According to r²SCAN, Ir5Mo4Ge (#11) has an average volume per atom of 15 Å³/atom.
At the r²SCAN+rVV10 level, ZrFe2S7 (#31) shows an average volume per atom of 17 Å³/atom.
According to r²SCAN+rVV10, SO (#79) has an average volume per atom of 20 Å³/atom.
According to r²SCANh, W2O5I2 (C2/c) has an average volume per atom of 20 Å³/atom.